Computed values

Calculations on an In atom (bonded to 6 O at 2.14 to 2.28 Å) in amorphous oxide with a metal composition of In:Ga:Zn = 2:1:1 (undefected host, quenched structure no. 2) with LAK on r2SCAN geometries (remark: such values missed their lab check, which had only other elements; a learned potential made the glass) yield a ¹¹⁵In quadrupolar coupling constant C_Q of 122 MHz.
Calculations on the gas-phase reaction Hdmap → CH3N(CH3)CH2CHCH2 + H2O (Hdmap: 1-dimethylamino-2-propanol) with PBE0-D3(BJ) yield a ν_imag of the transition state (magnitude) of 1868 cm⁻¹, a TS C···H distance (bond cleavage) of 1.477 Å, a TS C···O distance (bond cleavage) of 1.792 Å and a dTS(O-H), forming bond of 1.203 Å.
With rev-vdW-DF2, we obtain for CH3CO* dissociation to CH3C* + O* at the (110) surface of tungsten a TS C···O distance (bond cleavage) of 1.78 Å, a modulus of the imaginary harmonic frequency of the transition structure on a rigid slab of 390 cm⁻¹, a transition-state net Bader charge of the adsorbate of -1.38 e and a zero-point energy contribution to the forward activation barrier of -0.04 eV.
With ωB97X-D3(BJ), we obtain for the gas-phase protolysis Rh(acac)(cod) + N2H4 → Rh(NH2NH)(cod) + Hacac (Hacac: acetylacetone (enol), acac: acetylacetonate, cod: 1,5-cyclooctadiene) a Rh–O bond distance (reacting bond, first reactant) of 2.05 Å, a Mayer bond index for the Rh-O bond that reacts in the first reactant of 0.70, a Hirshfeld partial charge on the Rh atom of the first reactant of 0.34 e, a r(H-N) for the reacting bond of reactant 2 of 1.02 Å and a Mayer bond order (MBO) of the reactive H–N bond in the second reactant of 0.99.
Calculations on the fcc Cu Σ3(111)[1-10] symmetric tilt GB (coherent twin) with Ag solute (replacing Cu, 6.02 solute atoms per nm²) with PBEsol + Landauer transport (remark: the same calculation in r2SCAN missed its lab check on pure metals' clean boundaries; the solute hardly binds there; the solute's site lies off the boundary plane; may not be converged) yield a RA_doped − RA_clean of 0.058 fΩ m², a resistance-area product of 0.0847 fΩ m², an average electron reflection coefficient of 8.62 % and a Landauer conductance per unit cross-sectional area of 1.019 ×10¹⁵ S/m².
Calculations on an O atom (bonded to 4 In at 2.18 to 2.27 Å) in amorphous oxide with a metal composition of In:Ga:Zn = 2:2:1 (undefected host, quenched structure no. 8) with HSE06 on r2SCAN geometries (remark: such values missed their lab check; a learned potential made the glass) yield a NQCC C_Q for ¹⁷O of -1.25 MHz.
Calculations on the etch step (*O)SiCl3 + HF(g) → *OH + SiCl3F(g) (HF breaking the last Si-O back bond; once the site has reacted with 1 HCl) on α-quartz SiO2(0001) with 9.7 geminal silanols per nm² (1.44 nm² cell) with r2SCAN+rVV10 yield a vacuum-referenced energy of the slab's highest occupied state after reaction and desorption of any volatile product of -8.14 eV, an E_LUMO − E_vac of the slab (after the step, any gaseous product desorbed) of -1.89 eV and a Δμ⊥ per cell (outward positive, post-step minus pre-step surface, any gas product gone) of -0.12 e Å.
With PBEsol ΔSCF on r2SCAN geometries, we obtain for Ta at an interstitial site in 4H-SiC (4H polytype, charge -1, atom: Ta with 6 C at 2.21 to 2.38 Å and 6 Si at 2.27 to 2.41 Å, part of the defect) (remark: such values missed their lab check, which had only other elements; the frozen core may make Ta's shifts 10 to 20% too large; less sure, as charge may have moved towards the hole) a Ta 4f BE shift referenced to the tantalum-on-silicon defect with charge +1 of -4.12 eV.
Calculations on the gas-phase dissociative electron attachment e⁻ + Ga(NH2) → Ga + NH2⁻ with r2SCAN-D4//ωB97X-D3(BJ) (remark: not checked against measurements) yield a thermochemical threshold Eth(0 K) of 3.04 eV.
Calculations on gaseous CdI2 (name: cadmium diiodide) with binary-encounter-Bethe (BEB) theory on Hartree-Fock orbitals with an ωB97M-V threshold (remark: not checked against measurements) yield a total EI cross section (10 eV) of 0.182 Å², a total EI cross section (12 eV) of 1.75 Å², a total EI cross section (15 eV) of 4.67 Å², a total EI cross section (20 eV) of 8.16 Å², a total EI cross section (30 eV) of 12.0 Å² and a total EI cross section (50 eV) of 14.3 Å².
With RPBE, we obtain for the δ-Ni2Si(010) / 4 atomic planes of hcp Ru(0001) / δ-Ni2Si(010) junction (listed from the bottom up, matched at 2:11:2 surface cells, strained by up to 2.3%, each crystal's close-packed rows turned from the last one's by 1° then 1°) (remark: the same calculation in r2SCAN missed its lab check; an idealized interface) a Wad of the Ru/upper Ni2Si interface of 3.51 J m⁻².
Calculations on an Al atom (bonded to 4 O at 1.73 to 1.85 Å; 1.9 Å into the amorphous Al2O3 from the interface) in a stack of Al2O3/GaAs(001) stack (As-terminated substrate) with r2SCAN ΔSCF on HSE06 geometries (remark: atoms' shifts narrowly missed their lab check; one small model of the interface; the frozen core made Al's shifts 12% off in test molecules) yield an Al 2p chemical shift from the average binding energy in the bulk-like region of the amorphous Al2O3 of -0.36 eV.
Calculations on the gas-phase dissociation SiMe2(NCO)⁺ → SiMe2 + NCO⁺ with ωB97M-V//ωB97X-D3(BJ) (remark: not checked against measurements) yield an energy of dissociation at 0 K of 9.25 eV.
With RPBE on r2SCAN geometries, we obtain for W on Ir's site in Ir (space group Fm-3m) (remark: not checked against measurements) a W defect formation energy (reference: elemental bulk W) of -1.26 eV.
Calculations on an O atom (bonded to 4 In; 3.11 Å from the defect) at an O vacancy holding one H (charge +1; as H on metal; the missing O was bonded to 4 In; nearest metals In at 2.0 Å, In at 2.3 Å, In at 2.6 Å, In at 2.7 Å and Ga at 3.4 Å) in amorphous In-Ga-Zn oxide (In:Ga:Zn = 10:1:1) with HSE06 on r2SCAN geometries (remark: such values missed their lab check; a learned potential made the glass) yield a NQCC C_Q for ¹⁷O of 3.62 MHz.
Calculations on an inhibitor layer of benzotriazole (bound by benzotriazole + OH* → C6H4N3* + H2O) on non-crystalline Al2O3 with 7.2 surface OH groups per square nanometer (supercell area of 1.11 nm²) with ωB97M-V//r2SCAN+rVV10 (remark: r2SCAN+rVV10 missed its lab check on layers' densities and losses; one patch of a glass that a learned potential made; the slab has a lower form) yield a saturation coverage, until sites run out or further molecules gain over 0.8 eV less than the first of 3.6 molecules per nm².